CeHf2N4 [Cmcm, no. 63]
functional: r²SCAN+rVV10
energy of formation: -1.90 eV/atom

ZrFeP [Pnma, no. 62]
functional: r²SCAN
energy of formation: -1.02 eV/atom

Sc5TiN4 [C2/m]
functional: r²SCAN
energy of formation: -1.67 eV/atom

ZrCuSiAs [P4/nmm, no. 129]
functional: r²SCAN
energy of formation: -0.68 eV/atom

BaAu2SiSe4 [I222]
functional: HSE
energy of formation: -0.86 eV/atom

Zr3MoC4 [Pm-3m, no. 221]
functional: r²SCAN
energy of formation: -0.67 eV/atom

Ti2Si [I4/mcm, no. 140]
functional: GGA-PBEsol
energy of formation: -0.73 eV/atom

Ba7Sr5Mo4N16 [P21, no. 4]
functional: r²SCAN
energy of formation: -1.12 eV/atom